Calculated properties

r²SCAN+rVV10 predicts that CaCo2N2 [I4/mcm] has a formation energy of -0.33 eV/atom.

r²SCAN+SOC predicts that Pd8GaGe2 [Immm] (remark: doubtful: it includes the strain energy of another functional's geometry) has a formation energy of -0.47 eV/atom.

r2SCAN meta-GGA gives Ca2Ni2Zn [Immm, #71] a formation energy of -0.20 eV/atom.

DFT-LDA predicts that Y3AsP2O12 [C222, #21] (remark: doubtful: it includes the strain energy of another functional's geometry) has a formation energy of -2.91 eV/atom.

DFT (PBEsol) gives ScCoPtGa [F-43m] a formation energy of -0.72 eV/atom.

PET-OMat-S (machine-learned potential) gives Mg2Y2Cu [Ibam, #72] a formation energy of -0.11 eV/atom.

r2SCAN meta-GGA gives ScTi2N3 [Immm, #71] a formation energy of -2.04 eV/atom.

DFT (PBEsol) predicts that Zr6TiBi2 [P-62m] has a formation energy of -0.28 eV/atom.

rMS-RPBEl gives an isolated sheet of SnAs [R3m, #160] (1L) (remark: doubtful: it includes the strain energy of another functional's geometry) a formation energy of -0.05 eV/atom.

BEEF-vdW gives Ca3Sb2P [P63] a formation energy of -0.92 eV/atom.

MS0 gives BaSrIrO4 [Cmcm] (remark: doubtful: it includes the strain energy of another functional's geometry) a formation energy of -2.02 eV/atom.

mBEEF gives VW3 [Fm-3m, #225] (remark: doubtful: it includes the strain energy of another functional's geometry) a formation energy of -0.11 eV/atom.